Computed values

| Compound | System | Theory | Remark | Result |
|---|---|---|---|---|
| clean Ru(0001) surface | surface Ru atom (bonded to H and 9 Ru; level with the adsorbate-free surface's top heavy atom) beside intact adsorbed SiH3(NiPr2), adsorbed at a surface density of 0.99 × 10¹⁴ per cm² | PBEsol ΔSCF on r²SCAN+rVV10 geometries | its lab check passed, but had no case like this; at best metastable, as a reacted form is lower | ruthenium 3d5/2 electron binding energy below the Fermi level after calibration against a single experimental peak 279.70 eV; Ru 3d5/2 chemical shift referenced to the substrate's own Ru 3d5/2 line -0.29 eV |
| bare RuAl(110) | surface Ru atom (bonded to H, 6 Al and 4 Ru; 0.1 Å above the adsorbate-free surface's top heavy atom) beside reacted MeSH (split into CH3S (on Ru) and H (on Ru)), coverage 1.00 per nm² | r²SCAN ΔSCF on r²SCAN+rVV10 geometries | its lab check passed, but had no case like this; its calibration, in a metal, may not carry over; other products may be lower | ruthenium 3d5/2 electron binding energy below the Fermi level after calibration against a single experimental peak 278.62 eV |